Calculated properties

At the DFT-HSE06 level, Sr4Ca4SiGe3 (I4mm) (remark: doubtful: it includes the strain energy of another functional's geometry) shows a ΔH_mix relative to SrCaGe (P4/nmm) and SrCaSi (P4/nmm) of 0.016 meV atom⁻¹.